Calculated properties

LuTiSi (space group #129)
functional: DFT (r2SCAN)
maximum local moment m$_{max}$: 0.65 μ_B
μ_0M_s: 0.10 T
Fermi-level spin polarization magnitude: 32 %
energy advantage of parallel spin alignment over the best alternative arrangement: 15 meV per magnetic atom

Po(NS)(NS$_{2}$)$_{7}$(AsF$_{6}$)$_{8}$ (space group #8)
functional: rev-vdW-DF2
mean atomic volume: 16.2 Å³/atom

Sb$_{4}$(TeO$_{4}$)(PO$_{4}$)$_{3}$ (space group #8)
functional: vdW-DF-cx
ΔH$_{f}$: -1.66 eV/atom

Zr$_{4}$NiP (space group #125)
functional: DFT (r2SCAN)
mean atomic volume: 18.6 Å³/atom

o-erbium manganite
functional: r²SCAN+U
ΔH$_{f}$: -3.08 eV/atom

ordered AgIn$_{0.5}$Al$_{0.5}$Se$_{2}$(312) slab (space group #82)
functional: DFT (r2SCAN)
remark: perhaps lowered by a distortion
specific surface energy: 0.48 J m⁻²

SrAu$_{2}$Se$_{2}$(110) slab (space group #141)
functional: DFT (r2SCAN)
ionization potential: 5.62 eV

NiSnS (space group #198)
functional: r²SCAN+rVV10
net magnetic moment μ: 0.00 μB per atom

K$_{2}$Nb$_{3}$Se$_{6}$ (space group #38)
functional: r²SCAN+rVV10
ΔH$_{f}$: -1.21 eV/atom

Mg$_{3}$Te$_{2}$Se(110) slab (space group #36)
functional: r²SCAN+rVV10
specific surface energy: 0.48 J m⁻²

AlTeI (space group #62)
functional: r²SCAN+rVV10
theoretical density: 4.38 g/cm³
energy above the lowest-energy combination of other phases: -35 meV atom⁻¹
cohesive energy per atom: 3.22 eV/atom

Ba4MgSi2N6 (space group Fddd)
functional: hybrid DFT (HSE06)
calculated E$_{g}$: 2.59 eV